Calculated properties

Crystal; System; Method; Remark; Relative stability of the C interstitial (energy above the lowest-energy C state there) [eV]
C diffusion along the coincidence interface of Cu(111) with Ru(0001); 13:12 surface cells in registry, relative rotation 16.1°, ruthenium strained by -2.7% and -2.7%; GGA-PBEsol; "the same calculation in r2SCAN missed its lab check; an idealized interface"; 0.00